When monoclinic Nb2 S5 in P2<sub>1</sub>/m, no. 11 is calculated with r²SCAN+D3(BJ), the Γ-point frequency of the computational cell's topmost phonon branch is 541.2 cm^-1.
We ran r2SCAN on monoclinic Mg4 S2 Se1 Te1 in Cm, no. 8 and found that its Γ-point frequency of the computational cell's topmost phonon branch is 330.6 cm^-1.
We ran rigid-ion Morse (force field) on monoclinic Ba1 Ni2 O8 Sr5 in C2, no. 5 and found that its Γ-point frequency of the computational cell's topmost phonon branch is 658.4 cm^-1 and its energy relative to the composition-weighted average of Ba<sub>3</sub>NiO<sub>4</sub> and Sr<sub>3</sub>NiO<sub>4</sub> in their R-3c forms is 6.603 meV per atom.
When monoclinic Br1 Cl2 F6 K3 in C2/m, no. 12 is calculated with PET-MAD-S 1.6 (machine-learned potential), the Γ-point frequency of the computational cell's topmost phonon branch is 471.0 cm^-1.
We ran r2SCAN on rock salt CaTe in Fm-3m, no. 225 and found that its Γ-point frequency of the computational cell's topmost phonon branch is 169.1 cm^-1.
We ran r2SCAN on cubic Au4 Bi3 Pb4 Sb1 in P-43m, no. 215 and found that its Γ-point frequency of the computational cell's topmost phonon branch is 107.2 cm^-1 and its energy relative to the composition-weighted average of AuPbSb and AuPbBi in their F-43m forms is -0.083 meV per atom.
We ran r²SCAN+D3(BJ) on monoclinic Al1 Ga1 In3 N8 Sc3 in P2/m, no. 10 and found that its Γ-point frequency of the computational cell's topmost phonon branch is 670.9 cm^-1 and its energy relative to the composition-weighted average of Sc<sub>3</sub>In<sub>3</sub>Ga<sub>2</sub>N<sub>8</sub> and Sc<sub>3</sub>In<sub>3</sub>Al<sub>2</sub>N<sub>8</sub> in their P2/m forms is 0.105 meV per atom.
We ran r2SCAN on monoclinic Mg1 S2 Se2 Zn3 in C2, no. 5 and found that its Γ-point frequency of the computational cell's topmost phonon branch is 355.4 cm^-1 and its energy relative to the composition-weighted average of Mg<sub>2</sub>SSe and Zn<sub>2</sub>SSe in their I-42d forms is 9.401 meV per atom.
We ran r2SCAN on cubic Al3 In5 Ni4 in P-43m, no. 215 and found that its Γ-point frequency of the computational cell's topmost phonon branch is 247.5 cm^-1 and its energy relative to the composition-weighted average of NiIn<sub>2</sub> and NiAl<sub>2</sub> in their Fm-3m forms is 60.64 meV per atom.
When orthorhombic Br1 Cs1 H3 K3 in Pmmm, no. 47 is calculated with r2SCAN, the Γ-point frequency of the computational cell's topmost phonon branch is 687.8 cm^-1.
When rhombohedral Cs1 O8 Rb1 Se2 Sr1 in R3m, no. 160 is calculated with MACE-MPA-0 (machine-learned potential), the Γ-point frequency of the computational cell's topmost phonon branch is 832.6 cm^-1.
When zinc blende GaSb is calculated with r2SCAN, the Γ-point frequency of the computational cell's topmost phonon branch is 223.9 cm^-1.
We ran r²SCAN+D3(BJ) on cubic Mg1 O6 Sr1 Ti2 in Fm-3m, no. 225 and found that its Γ-point frequency of the computational cell's topmost phonon branch is 904.8 cm^-1.
We ran PBEsol on monoclinic Al4 As1 Sb3 in P2<sub>1</sub>, no. 4 (remark: doubtful: differences from other cells or methods may come from unequal k-meshes, smearings or other settings) and found that its Γ-point frequency of the computational cell's topmost phonon branch is 321.6 cm^-1.
We ran LDA on monoclinic As2 Ge1 Sb2 Si1 Zn2 in C2, no. 5 and found that its Γ-point frequency of the computational cell's topmost phonon branch is 359.2 cm^-1 and its energy relative to the composition-weighted average of Zn<sub>2</sub>GeSiAs<sub>4</sub> and Zn<sub>2</sub>GeSiSb<sub>4</sub> in their I-4 forms is 30.98 meV per atom.
When Ga2MoWO8F2 in P-4m2 is calculated with HSE06, the Γ-point frequency of the computational cell's topmost phonon branch is 1050 cm^-1.
When tetragonal S3 W1 in P4/nmm, no. 129 is calculated with PET-MAD-S 1.6 (machine-learned potential) (remark: doubtful: it relaxed to a cell whose proportions differ from the given one's by over 8%), the Γ-point frequency of the computational cell's topmost phonon branch is 537.6 cm^-1.
We ran rVV10 on monoclinic S1 Sb2 Te2 in C2/m, no. 12 and found that its Γ-point frequency of the computational cell's topmost phonon branch is 185.0 cm^-1.
When tetragonal Co1 Ga2 Se4 in I-42m, no. 121 ((001) in-plane biaxial strain of +0.75%) is calculated with r2SCAN, the Γ-point frequency of the computational cell's topmost phonon branch is 285.2 cm^-1, the maximum local spin moment is 2.388 μB, the total energy per atom referenced to zero strain is 0.662 meV per atom and the direction-averaged in-plane stress σ<sub>ip</sub> (positive for tension) is 0.591 GPa.
When monoclinic Ba2 Br1 Cl3 H2 in Pm, no. 6 is calculated with N12, the Γ-point frequency of the computational cell's topmost phonon branch is 4417 cm^-1 and the energy relative to the composition-weighted average of BaHBr<sub>2</sub> and BaHCl<sub>2</sub> in their P2/m forms is 7.062 meV per atom.
When Nb2MoW in Imm2 is calculated with PET-MAD-S 1.6 (machine-learned potential), the Γ-point frequency of the computational cell's topmost phonon branch is 210.3 cm^-1 and the energy relative to the composition-weighted average of NbW and NbMo in their Fd-3m forms is 3.839 meV per atom.
When K5Li3O4 in P-43m is calculated with LDA, the Γ-point frequency of the computational cell's topmost phonon branch is 425.7 cm^-1.
When orthorhombic Cu2 K1 O2 Rb1 in Amm2, no. 38 is calculated with HSE06, the Γ-point frequency of the computational cell's topmost phonon branch is 619.7 cm^-1 and the energy relative to the composition-weighted average of KCuO and RbCuO in their Cmcm forms is 5.635 meV per atom.
When rhombohedral F2 Zr1 in R3m, no. 160 is calculated with r²SCAN+D3(BJ), the Γ-point frequency of the computational cell's topmost phonon branch is 466.7 cm^-1.